DFT results

Formula, Symmetry, Case, Functional, Remark, Result
Pb5SSe3Te, "Cm, monoclinic", "(010) face, 8.7 Å thin film", r2SCAN meta-GGA, -, ionization potential 4.8 eV
iron carbide (Fe2C), "Pbcm, orthorhombic", "(010) face, 9.7 Å thin film", HSE06 hybrid DFT, doubtful: it includes the strain energy of another functional's geometry, surface energy 2.4 J/m²
Cs2SnZn2Te4, C2/m, "(010) surface, 4.5 Å film", HSE06 hybrid DFT, -, calculated band gap 2.0 eV
Cd2Si2PAs3, C2, "Ge substituting for P, 1 in 4", r2SCAN meta-GGA, -, substitution energy 1.5 eV
Ti-Ta-Nb-Ru compound Ti3Ta2NbRu6, "I4mm, tetragonal", "neutral point defect Ti_Ru (site 2 of 3), 24 atoms/cell", DFT (PBEsol), -, density of states within about 0.4 eV of the Fermi level 0.712 states/eV per atom
In6GaAlN8, Pm, -, vdW-DF2, -, calculated gap between filled and empty levels 0.151 eV
vanadium boride (VB3), "R-3m, rhombohedral", "neutral point defect B_i, 32-atom simulation cell, V-rich chemical potentials", DFT-LDA, doubtful: it includes the strain energy of another functional's geometry, defect formation energy 2.6 eV
Sr-Ca-Rh compound SrCa3Rh, "P-1, triclinic", "(001) face, 7.0 Å thin film", MACE-MPA-0 (machine-learned potential), -, surface energy 0.4 J/m²
Sc6C2Bi3, "I4/mmm, tetragonal", "(101) face, 4.3 Å thin film", DFT-LDA, doubtful, work function 3.4 eV
Sr-Mg-Au compound Sr2MgAu, "P4/mmm, tetragonal", "(110) face, 10.8 Å thin film", DFT-LDA, doubtful: it includes the strain energy of another functional's geometry, surface energy 0.6 J/m²
Ta2Mo3, R-3m, "(0001) surface, 13.9 Å film", HSE12s, -, density of states within about 0.2 eV of the Fermi level 0.585 states/eV per atom
magnesium zinc selenide (Mg3ZnSe4), "P-43m, cubic", "point defect Sb_Se, on 1 of 16 sublattice sites", r2SCAN+D3(BJ)-ATM, -, net spin moment of the cell 1 μB; largest spin moment on one atom 0.279 μB